Computed values

Calculations on monoclinic SiGe3C4 [Pm] with r²SCAN yield an energy of formation of 0.88 eV/atom.